DFT results

crystal	symmetry	theory	result
Cu2HgGeSe2S2	C2	DFT-r2SCAN	electron occupation of the 3d subshell per copper atom 9.8; barycentre of the filled part of the Cu 3d band referenced to the valence band edge Ev -1.95 eV; electron occupation of the 5d subshell per mercury atom 10; barycentre of the filled part of the Hg 5d band referenced to the valence band edge Ev -7.34 eV; electron occupation of the 4s subshell per germanium atom 1.3; barycentre of the filled part of the Ge 4s band referenced to the valence band edge Ev -10.47 eV
Y2CrNiSi2C	Cm	DFT-r2SCAN	electron occupation of the 4d subshell per yttrium atom 2.1; electron occupation of the 3d subshell per chromium atom 5.2; Cr 3d-band center vs. EF (occupied states) -2.36 eV; electron occupation of the 3d subshell per nickel atom 8.8; Ni 3d-band center vs. EF (occupied states) -2.70 eV; electron occupation of the 3p subshell per silicon atom 3.1